Simulation summary

A15 Nb3Au, gallium atom occupying a gold lattice site, 1-in-8 replacement; HSE06 hybrid DFT; substitution energy -1.18 eV
orthorhombic Cd4Hg2S3Se3 in Pmm2, arsenic atom occupying a selenium lattice site (site 1 of 3), 1-in-6 replacement; DFT-LDA; substitution energy 1.83 eV
tetragonal Sc4Ru3Pd in P4/mmm, silver atom occupying a palladium lattice site, 1-in-4 replacement; HSE06 hybrid DFT; substitution energy 1.55 eV
hexagonal YNi2Al3 in P6/mmm, silicon atom occupying an aluminum lattice site (site 1 of 2), 1-in-18 replacement; MACE-MPA-0 (machine-learned potential); substitution energy -0.02 eV
TaSe2 in P-6m2, C substituting for Se (site 1 of 4), 1 in 32; BEEF-vdW (remark: doubtful: the cells may differ in a second way, such as a distortion that only some of them made, so their differences needn't come from the stated change); substitution energy 2.11 eV
layered perovskite Sr2RuO4 in I4/mmm, Sc substituting for Sr, 1 in 10; vdW-DF2 (remark: doubtful: it includes the strain energy of another functional's geometry); substitution energy -0.37 eV
tetragonal Ru4Al3B2 in P4/mmm, germanium atom occupying an aluminum lattice site (next to 2 Al, 4 B and 8 Ru), 1-in-12 replacement; r2SCAN+SOC; substitution energy 2.55 eV
1T-HfTe2 in P-3m1, potassium atom occupying a hafnium lattice site, 1-in-9 replacement; GGA-PBEsol (remark: doubtful: it includes the strain energy of another functional's geometry); substitution energy 3.02 eV